{"formula": "CoNiSi4", "sg": "Pmmn", "case": "(100) surface, 3.8 Å film", "xc": "r2SCAN", "density of states within about 0.2 eV of the Fermi level [states/eV per atom]": 0.393}
{"formula": "CsAg₂I₃", "sg": "No. 63", "case": "neutral point defect I_Ag, supercell size: 24 atoms", "xc": "PBE", "computed widest gap near the Fermi level [eV]": 1.310, "computed gap between filled and empty levels [eV]": 1.310}
{"formula": "Pb₂SnSe₂Te", "sg": "No. 139", "xc": "MACE-MPA-0 (machine-learned potential)", "elastic constant C44 [GPa]": 10.16, "Poisson's ratio (Hill average)": 0.296, "longitudinal speed of sound in a polycrystal [km/s]": 3.002, "transverse speed of sound in a polycrystal [km/s]": 1.617, "elastic Debye temperature [K]": 171.0}
{"formula": "perovskite caesium cadmium fluoride", "case": "point defect O_F, O doping level: 8.33%", "xc": "PBEsol", "net spin moment of the cell [μB]": 1, "largest spin moment on one atom [μB]": 0.777}
{"formula": "ZrSnTe10", "case": "sheet", "xc": "PBE", "remark": "doubtful: the cell and its end members may not have kept one structure", "energy of mixing from ZrTe5 and SnTe5 as such sheets [meV/atom]": 9.020}
{"formula": "HfTiV₂O₈", "sg": "No. 3", "xc": "PBEsol", "density of states within about 0.4 eV of the Fermi level [states/eV per atom]": 0.378, "spin polarisation near the Fermi level [%]": 95.64, "largest spin moment on one atom [μB]": 1.022}
{"formula": "In3Ga2P3As2", "sg": "Imm2", "xc": "PBEsol", "formation energy [eV/atom]": -0.24}
{"formula": "1T-titanium(IV) selenide", "sg": "No. 164", "case": "neutral point defect Seᵢ, supercell size: 27 atoms", "xc": "PBE+D3(BJ)", "density of states within about 0.4 eV of the Fermi level [states/eV per atom]": 0.416}
{"formula": "CoNi₂Si₆ (112̄0) surface", "sg": "No. 164", "case": "5.7 Å thick", "xc": "PBEsol", "surface energy [J/m2]": 1.74}
{"formula": "TiSn₂Se₆", "sg": "No. 164", "xc": "PBE+D3(BJ)", "lattice constant a [Å]": 3.743, "lattice constant c [Å]": 17.88}
{"formula": "rock-salt NaCl", "sg": "Fm-3m", "experimental value": "electronic permittivity 2.34, refractive index 1.544 (halite, cubic, at 589 nm)", "xc": "PBE", "mean electronic relative permittivity": 2.485, "long-wavelength refractive index (mean over directions)": 1.576, "birefringence (extraordinary less ordinary index)": 0.000}
{"formula": "LiBiHf₂O₆", "sg": "No. 146", "xc": "LDA", "volume [Å³/atom]": 12.4}